Simulation summary

crystal  case  functional  remark  relative enthalpy ΔH at 298 K (isolated reactants taken as zero) [kJ/mol]
pre-reaction adduct in the vapor-phase ligand substitution Ti(CH3)Cl3 + SiH3N(CH3)2 → Ti(N(CH3)2)Cl3 + SiH3CH3  2S+1 = 1  r2SCAN-D4//ωB97X-D3(BJ)  not checked against measurements  -28.5
product complex of the gas-phase protolysis Ru(CH2CHCH2)2(cod) + CH3OH → Ru(CH2CHCH2)(CH3O)(cod) + CH3CHCH2  singlet; cod: 1,5-cyclooctadiene  PBE0-D3(BJ)//ωB97X-D3(BJ)  not checked against measurements  39.3
the product complex of the gas-phase protolysis Ru(EtCp)(dmpd) + HI → Ru(dmpd)I + EtCpH  singlet; EtCpH: 1-ethylcyclopentadiene, dmpd: 2,4-dimethylpentadienyl  r2SCAN-D4//ωB97X-D3(BJ)  not checked against measurements  -27.3
product complex of the gas-phase protolysis TaCp(CO)4 + HCl → TaCl(CO)4 + CpH  2S+1 = 1  PBE0-D3(BJ)//ωB97X-D3(BJ)  not checked against measurements  21.0
the product complex of the gas-phase ligand exchange NbF5 + SiCl(CH3)3 → NbClF4 + SiF(CH3)3  singlet  ωB97M-V//ωB97X-D3(BJ)  not checked against measurements  -66.6
encounter complex for gas-phase conversion of TiHF3 and BH3 into TiH2F2 and BH2F by ligand exchange  2S+1 = 1  PW6B95-D3(BJ)//ωB97X-D3(BJ)  not checked against measurements  -178.9
intermediate formed when SnCl2 undergoes gas-phase ligand exchange with Ga(CH3)3 to yield Sn(CH3)Cl and Ga(CH3)2Cl  S = 0, new bonds formed and old bonds not yet broken  r2SCAN-D4//ωB97X-D3(BJ)  not checked against measurements  -58.1
the reactant complex of the gas-phase ligand exchange IrHF5 + SiH4 → IrH2F4 + SiH3F  quartet  PBE0-D3(BJ)//ωB97X-D3(BJ)  not checked against measurements; strong spin-orbit coupling is left out  -2.5